Calculated properties

r2SCAN predicts that Ti substituting for Mo at the (103)[010] symmetric tilt grain boundary in C11b MoSi2 (most stable site, one solute atom per 0.99 nm²) has a solute-to-nearest-Si distance for the Ti solute of 2.55 Å, a solute-to-nearest-Mo distance for the Ti solute of 3.11 Å, a Bader charge of solute Ti of 1.19 e and a volume of the Voronoi polyhedron around the Ti solute of 13.6 Å³.